Calculated properties

| formula | space group | system | experimental value | theory | remark | result |
|---|---|---|---|---|---|---|
| delafossite CuInO<sub>2</sub> | - | +3% shear, axes [1-100] and [11-20] | - | HSE06 hybrid DFT | - | electron effective mass 0.46 electron masses |
| Ag<sub>3</sub>Cd | No. 221 | - | - | HSE06 hybrid DFT | - | calculated band gap 0.00 eV |
| Mn3CdO4 | R-3m | - | - | HISS | - | largest spin moment on one atom 4.322 μB |
| GeORb | No. 139 | P = 3 GPa | - | r2SCAN meta-GGA | - | lattice constant a 3.821 Å; lattice constant c 19.32 Å; density 4.100 g/cm³; mean distance to the nearest neighbour 2.094 Å; shortest distance from Ge to its first shell of neighbours 1.765 Å; longest distance from Ge to its first shell of neighbours 1.765 Å |
| C10H2CuF12O4 | P-1 | at 4 GPa | - | optB86b-vdW+U+SOC | - | magnetic moment 0.03 μB per atom |
| IrNiSi4 | R-3m | +0.8% uniaxial strain along [0001] | - | r2SCAN meta-GGA | - | calculated band gap 0.00 eV |
| BeCd2Se2Te | P3m1 | - | - | DFT (PBEsol) | doubtful | static dielectric constant 10.5 |
| CdRb<sub>4</sub>SiSnZn | No. 8 | - | - | MACE-MPA-0 (machine-learned potential) | - | volume 38.7 Å³ per atom |
| AlBrI<sub>2</sub> | No. 2 | P = 8 GPa | - | r2SCAN+D3(BJ) | - | volume 27.1 Å³ per atom |
| Ta5AgIn4 | P4/mmm | at 16 GPa | - | r2SCAN meta-GGA | - | change in volume -8.300 % |
| chalcopyrite CdP<sub>2</sub>Si | - | - | formation enthalpy = -108.8 kJ/mol, or -0.2819 eV/atom | MS1 | - | formation energy -0.22 eV per atom |
| HgPb<sub>3</sub>S<sub>7</sub>Zn<sub>3</sub> | No. 160 | - | - | DFT-LDA | - | electron effective mass 0.76 electron masses |
| Al<sub>2</sub>CuTi | No. 123 | lattice parameters set to TiPtAl<sub>2</sub> values | - | MACE-MPA-0 (machine-learned potential) | - | bulk modulus 94 GPa |
| Ti5Nb4Al | P4/mmm | - | - | PET-OMAD-S (machine-learned potential) | - | shear modulus (Hill average) 15.09 GPa; Young's modulus (Hill average) 43.39 GPa; elastic constant C11 126.8 GPa; elastic constant C12 105.2 GPa; elastic constant C13 108.1 GPa; elastic constant C33 146.9 GPa |
| AsSSc<sub>2</sub> | No. 166 | - | - | MACE-MPA-0 (machine-learned potential) | - | elastic constant C44 77.26 GPa; Poisson's ratio (Hill average) 0.208; longitudinal speed of sound in a polycrystal 6.247 km/s; transverse speed of sound in a polycrystal 3.792 km/s; elastic Debye temperature 466.1 K |
| ScSn2TaO6 | Fm-3m | - | - | vdW-DF-C09 | - | electron effective mass 0.25 electron masses |